Q: What does RPBE give for D023 HfAl3 [I4/mmm]?
A: The DOS near EF (about ±0.4 eV) is 0.275 states/eV per atom.

Q: What does revPBE give for WHfTi2O8 [P2, no. 3]?
A: The DOS near EF (about ±0.4 eV) is 0.438 states/eV per atom, the spin polarisation near the Fermi level is 56.62 % and the largest local spin magnetic moment μ_spin is 0.390 μ_B.

Q: What does PBE give for NbSeTe [Cm, no. 8]?
A: The DOS near EF (about ±0.4 eV) is 0.418 states/eV per atom.

Q: What does r2SCAN give for a Ba-on-Ac substitution (Ba(Ac)) in Ac3In [P63/mmc, no. 194] (sublattice concentration 1/18)?
A: The DOS near EF (about ±0.4 eV) is 1.056 states/eV per atom.

Q: What does PBEsol give for a Cd-on-Bi substitution (Cd(Bi)) in C15 CsBi2 (sublattice concentration 1/16) (remark: doubtful)?
A: The DOS near EF (about ±0.4 eV) is 0.366 states/eV per atom.

Q: What does SCAN give for a Pt-on-Ni substitution (Pt(Ni)) in vaesite (NiS2) (sublattice concentration 1/8)?
A: The DOS near EF (about ±0.4 eV) is 0.301 states/eV per atom, the spin polarisation near the Fermi level is -64.44 %, the cell spin magnetic moment is 11.99 μ_B and the largest local spin magnetic moment μ_spin is 1.357 μ_B.

Q: What does PBEsol give for a neutral Ge vacancy (V(Ge)) in Cr6CdGe [Pm-3, no. 200] (32 atoms/cell)?
A: The DOS near EF (about ±0.4 eV) is 0.781 states/eV per atom.

Q: What does MS2 give for HfFePb [P-62m]?
A: The DOS near EF (about ±0.4 eV) is 0.597 states/eV per atom, the spin polarisation near the Fermi level is 4.50 % and the largest local spin magnetic moment μ_spin is 1.330 μ_B.

Task: estimate the PBEsol+D3(BJ)-ATM+SOC result for MoNbS2Se2 [P3m1].
Answer: DOS near EF (about ±0.4 eV) 0.383 states/eV per atom

Task: estimate the r²SCAN+D4 result for Al2NP [R-3m, no. 166].
Answer: DOS near EF (about ±0.4 eV) 0.173 states/eV per atom

Task: estimate the LDA result for Sc4Ir7Si6 [Im-3m, no. 229].
Answer: DOS near EF (about ±0.4 eV) 0.444 states/eV per atom

Q: What does PBE give for a neutral Cu vacancy (V(Cu)) (site 6 of 6) in Cu6SeS5 [P3m1, no. 156] (36 atoms/cell)?
A: The DOS near EF (about ±0.4 eV) is 0.407 states/eV per atom.

Q: What does PBE+D3 give for a S-on-N substitution (S(N)) in In3NAs2 [P3m1, no. 156] (sublattice concentration 1/4)?
A: The DOS near EF (about ±0.4 eV) is 0.115 states/eV per atom.

Q: What does GFN1-xTB (tight binding) give for an Al-on-Ti substitution (Al(Ti)) in a sheet of TiS2 (doped with 14.3% aluminum)?
A: The DOS near EF (about ±0.4 eV) is 0.455 states/eV per atom.

Q: What does r2SCAN give for an As-on-P substitution (As(P)) (next to 6 Mn and 3 Ni) in MnNiP [P-62m, no. 189] (sublattice concentration 1/9)?
A: The DOS near EF (about ±0.4 eV) is 0.471 states/eV per atom, the spin polarisation near the Fermi level is 0.12 %, the cell spin magnetic moment is 32.58 μ_B and the largest local spin magnetic moment μ_spin is 3.537 μ_B.

Task: estimate the revPBE result for neutral W on the Ti site (W(Ti)) (site 1 of 2) in Ti2W3CN4 [P3m1, no. 156] (40 atoms/cell).
Answer: DOS near EF (about ±0.4 eV) 0.322 states/eV per atom

Task: estimate the LDA result for neutral Nb on the W site (Nb(W)) in ordered Ta0.5Nb0.5W [P2/m, no. 10] (32 atoms/cell).
Answer: DOS near EF (about ±0.4 eV) 0.680 states/eV per atom

Task: estimate the PBE+D3(BJ) result for a P-on-S substitution (P(S)) in 1T-VS2 (sublattice concentration 1/18).
Answer: DOS near EF (about ±0.4 eV) 0.608 states/eV per atom

Task: estimate the PBEsol result for an Ag substitutional (Ag(Pd)) in fcc Pd (doped with 6.25% silver) (remark: doubtful).
Answer: DOS near EF (about ±0.4 eV) 1.498 states/eV per atom

Q: What does r²SCAN+D3(BJ)-ATM+SOC give for a neutral Ti vacancy in TiNb2TaC4 [P2/m] (32-atom cell)?
A: The DOS near EF (about ±0.4 eV) is 0.271 states/eV per atom.

Task: estimate the PBEsol result for a neutral Te vacancy in TaNbSe2Te2 [P-6m2] (24-atom cell) (remark: doubtful).
Answer: DOS near EF (about ±0.4 eV) 0.690 states/eV per atom

Q: What does PBEsol give for the neutral vacancy (V(Ni)) in fcc Ni (27 atoms/cell)?
A: The DOS near EF (about ±0.4 eV) is 1.512 states/eV per atom, the spin polarisation near the Fermi level is -67.86 %, the cell spin magnetic moment is 16.51 μ_B and the largest local spin magnetic moment μ_spin is 0.705 μ_B.

Q: What does rSCAN give for neutral Si on the Mg site (Si(Mg)) in MgB2Si2 [P21/c, no. 14] (30 atoms/cell)?
A: The DOS near EF (about ±0.4 eV) is 0.259 states/eV per atom.

Q: What does PBEsol give for a neutral Ca vacancy in C15 CaAl2 [Fd-3m] (24-atom cell)?
A: The DOS near EF (about ±0.4 eV) is 0.540 states/eV per atom.

Task: estimate the WC result for TiOBr [Pmmn, no. 59].
Answer: DOS near EF (about ±0.4 eV) 0.534 states/eV per atom

Q: What does PBEsol give for neutral Si on the Ge site (Si(Ge)) in GeSi4C [Imm2, no. 44] (30 atoms/cell)?
A: The DOS near EF (about ±0.4 eV) is 0.094 states/eV per atom.

Task: estimate the PBEsol result for Fe3Co3NiPd2 [P31m].
Answer: DOS near EF (about ±0.4 eV) 1.190 states/eV per atom, spin polarisation near the Fermi level -56.75 %, largest local spin magnetic moment μ_spin 2.615 μ_B and energy of mixing ΔE_mix (reference states: FeCoPd and FeCoNi, both in space group P3m1) 10.17 meV atom⁻¹

Task: estimate the r2SCAN result for neutral Nb on the Hf site (Nb(Hf)) in HfNbCN [R3m, no. 160] (28 atoms/cell).
Answer: DOS near EF (about ±0.4 eV) 0.310 states/eV per atom

Q: What does PBEsol give for CuZnO2 [P3m1, no. 156]?
A: The DOS near EF (about ±0.4 eV) is 0.772 states/eV per atom.

Task: estimate the MS2 result for ordered Mg0.8Cd0.2Ag [P4/mmm, no. 123].
Answer: DOS near EF (about ±0.4 eV) 0.272 states/eV per atom

Task: estimate the PBEsol result for a Sn-on-Ge substitution (Sn(Ge)) in B20 RhGe [P213, no. 198] (sublattice concentration 1/16).
Answer: DOS near EF (about ±0.4 eV) 0.327 states/eV per atom

Q: What does PBEsol give for TiTaO4 [P21/c, no. 14]?
A: The DOS near EF (about ±0.4 eV) is 0.467 states/eV per atom, the spin polarisation near the Fermi level is 58.55 % and the largest local spin magnetic moment μ_spin is 0.747 μ_B.